Compound & Symmetry & Case & Method & Remark & Result & experiment \\
\hline
V$_{2}$PdCu & P4/mmm & - & SCAN & - & average DOS within approximately ±0.2 eV of the Fermi level 0.801 states/eV per atom; average Fermi velocity 3.408 10⁵ m/s & - \\
LuZnSn$_{2}$ & P4/nmm & - & MS-PBEl & - & average DOS within approximately ±0.2 eV of the Fermi level 0.396 states/eV per atom & - \\
NaCa$_{2}$Ga$_{4}$ & Immm & - & WC & - & average DOS within approximately ±0.2 eV of the Fermi level 0.453 states/eV per atom & - \\
Y$_{2}$AuPd$_{3}$ & P4mm & ε_[100] = +1%, uniaxial & BEEF-vdW & doubtful & average DOS within approximately ±0.2 eV of the Fermi level 0.421 states/eV per atom & - \\
TiCrAl$_{6}$ & P4/mmm & - & optB88-vdW+SOC & - & average DOS within approximately ±0.2 eV of the Fermi level 0.510 states/eV per atom; max. atomic spin moment m$_{s}$ 1.641 μ_B; largest orbital moment magnitude on any atom 0.009 μ_B & - \\
IrAgCu2Al4 & P3m1 & +1.6% uniaxial strain along [0001] & rev-vdW-DF2 & - & average DOS within approximately ±0.2 eV of the Fermi level 0.236 states/eV per atom & - \\
Bi2O2Te & I4/mmm & +2.4% biaxial strain in the (100) plane & rVV10 & - & average DOS within approximately ±0.2 eV of the Fermi level 0.071 states/eV per atom & - \\
Zr$_{3}$W$_{2}$ & I4/mmm & with the lattice vectors of Ta$_{3}$W$_{2}$ & HSE & doubtful: the k-mesh, or the interpolation on it, may be too coarse & average DOS within approximately ±0.2 eV of the Fermi level 1.035 states/eV per atom & - \\
Cr$_{3}$Au$_{5}$ & Cmmm & - & HISS & not the ground state & average DOS within approximately ±0.2 eV of the Fermi level 0.248 states/eV per atom; spin polarisation of the electronic states near the Fermi level -3.37 %; max. atomic spin moment m$_{s}$ 4.194 μ_B & - \\
Zn7Ni & Fm-3m & - & DFT-LDA & - & average DOS within approximately ±0.2 eV of the Fermi level 0.262 states/eV per atom & - \\
ZrNb$_{4}$Co & P4/mmm & - & GGA-PBEsol & - & average DOS within approximately ±0.2 eV of the Fermi level 1.245 states/eV per atom & - \\
MgLu2S3 & P-3m1 & - & TM & - & average DOS within approximately ±0.2 eV of the Fermi level 0.255 states/eV per atom & - \\
FeNi$_{3}$ & I4/mmm & - & r²SCAN & - & average DOS within approximately ±0.2 eV of the Fermi level 0.605 states/eV per atom; spin polarisation of the electronic states near the Fermi level -55.43 %; max. atomic spin moment m$_{s}$ 3.132 μ_B & FeNi3 (phase not stated): ordered moment 2.91 μB (for Fe) \\
Heusler TiCu$_{2}$Al & - & - & SOGGA & - & average DOS within approximately ±0.2 eV of the Fermi level 0.425 states/eV per atom; average Fermi velocity 4.939 10⁵ m/s; G$_{Hill}$ 67.58 GPa; VRH Young's modulus 176.5 GPa; elastic stiffness coefficient c$_{11}$ 191.9 GPa; elastic stiffness coefficient c$_{12}$ 131.4 GPa & - \\
B2 YbZn & Pm$\bar{3}$m & - & rVV10 & doubtful: the average over energy may be far from the value at the Fermi level itself, and can even change the other way & average DOS within approximately ±0.2 eV of the Fermi level 1.734 states/eV per atom & - \\
IrRu & P-3m1 & - & MS-PBEl & - & average DOS within approximately ±0.2 eV of the Fermi level 0.928 states/eV per atom & - \\
Ba2PtNi3 & R-3m & - & r²SCAN+rVV10 & - & average DOS within approximately ±0.2 eV of the Fermi level 0.448 states/eV per atom & - \\
TaCo$_{4}$Al$_{5}$ & P4/mmm & under biaxial strain of +1% in the (001) plane, other dimensions fixed & r²SCAN & - & average DOS within approximately ±0.2 eV of the Fermi level 0.430 states/eV per atom; strain energy 3.452 meV per atom; half-trace of the in-plane stress tensor (compression negative) 4.337 GPa & - \\
ScNbRuIn & P4mm & uniaxial ε_[100] = +1.6%, ε$_{⊥}$ = 0 & mTASK & - & average DOS within approximately ±0.2 eV of the Fermi level 0.694 states/eV per atom; average Fermi velocity 2.651 10⁵ m/s & - \\
TiTa$_{4}$Fe$_{5}$ & P4/mmm & +1.2% biaxial strain parallel to (001) & GGA-PBEsol & doubtful & average DOS within approximately ±0.2 eV of the Fermi level 0.770 states/eV per atom; spin polarisation of the electronic states near the Fermi level 70.07 %; strain energy 4.054 meV per atom & - \\
Mg$_{3}$Pt$_{2}$Al$_{4}$ & C2/m & - & r²SCAN & - & average DOS within approximately ±0.2 eV of the Fermi level 0.278 states/eV per atom & - \\
PtCo$_{2}$CuRuAl$_{5}$ & Cm & - & EV93 & - & average DOS within approximately ±0.2 eV of the Fermi level 0.598 states/eV per atom & - \\
TiNiGe & P$\bar{6}$m2 & with the lattice vectors of TiIrGe & HSE & - & average DOS within approximately ±0.2 eV of the Fermi level 0.262 states/eV per atom; spin polarisation of the electronic states near the Fermi level -2.02 % & - \\
SiMnSe$_{4}$ & C2/m & - & r²SCAN+rVV10 & - & average DOS within approximately ±0.2 eV of the Fermi level 0.129 states/eV per atom; spin polarisation of the electronic states near the Fermi level 22.70 %; max. atomic spin moment m$_{s}$ 3.251 μ_B & - \\